DFT results

compound  space group  case  theory  result
Sc3Ir2Ni  P-3m1  Ru substituting for Ir (site 2 of 3), 1 in 12  HSE  substitution energy 0.60 eV
trigonal MgHf2Ni4Al  P-3m1  (11-20) facet, slab thickness = 10.3 Å  GGA-PBEsol  workfunction 4.28 eV
CdSn3Te4  Pm-3m  -  LAK  ΔHf -0.21 eV atom⁻¹
monoclinic Pb6S5Te  P2/m  (110) facet, slab thickness = 7.3 Å  DFT-LDA  CBM depth below vacuum 4.36 eV